Formula, Space group, System, Method, Remark, Result
orthorhombic Mo₃Al₂O₁₂, -, electron transport, HSE06, "The electrons are so heavy that they may hop rather than move in bands, which the calculation assumes", Seebeck coefficient at 600 K (doping 1e+18 per cm³) -806 μV/K; Seebeck coefficient at 600 K (doping 1e+19 per cm³) -607 μV/K; Seebeck coefficient at 600 K (doping 1e+20 per cm³) -409 μV/K; Seebeck coefficient at 600 K (doping 1e+21 per cm³) -212 μV/K
IrBiS, P2₁3, -, r2SCAN, -, mean on site force constant (Bi) 216 N/m; mean on site force constant (Ir) 236 N/m; mean on site force constant (S) 168 N/m
V₂SrO₆, C222, -, r2SCAN, signs depend on the cell's orientation, second-harmonic coefficient (d14) 0.83 pm/V
WScYO₆, P-31c, -, r2SCAN, -, mean longitudinal polar phonon 75 meV
chalcopyrite-type SnZnP₂, -, -, HSE06 + spin-orbit coupling, -, undoped Seebeck coefficient with scattering by density of states (900 K) -874 μV/K
SnNa₄S₄, P-42₁c, -, r2SCAN, -, "rms displacement at 298 K (Na, c) 0.148 Å; rms displacement at 298 K (Na, perpendicular to c) 0.157 Å; rms displacement at 298 K (Sn, c) 0.108 Å; rms displacement at 298 K (Sn, perpendicular to c) 0.121 Å; rms displacement at 298 K (S, c) 0.122 Å; rms displacement at 298 K (S, perpendicular to c) 0.132 Å"
SnPtSe, Pca2₁, T = 600 K, r2SCAN, -, median free path (heat carriers) 55 nm; median speed (heat carriers) 2.2 km/s; median lifetime (heat carriers) 23 ps
K2S2, P-62m, -, r²SCAN+rVV10, without LO-TO splitting, highest zone-center phonon frequency 483 cm-1
K₃SbSe₃, P2₁3, T = 300 K, r²SCAN+rVV10, -, median free path (heat carriers) 13 nm; median speed (heat carriers) 1.5 km/s; median lifetime (heat carriers) 7.5 ps
NbY₃O₇, C222₁, -, r2SCAN, -, volume 13 Å³/atom
Cu2InBSe4, I-4, holes, HSE06 + spin-orbit coupling, -, Seebeck coefficient at 900 K (doping 1e+18 per cm³) 735 μV/K; Seebeck coefficient at 900 K (doping 1e+19 per cm³) 537 μV/K; Seebeck coefficient at 900 K (doping 1e+20 per cm³) 343 μV/K; Seebeck coefficient at 900 K (doping 1e+21 per cm³) 172 μV/K
ScBiCa₂O₆, P2₁/c, T = 300 K, r2SCAN, -, lattice thermal conductivity (a) 3.9 W/(m K); lattice thermal conductivity (b) 3.9 W/(m K); lattice thermal conductivity (c) 4.2 W/(m K)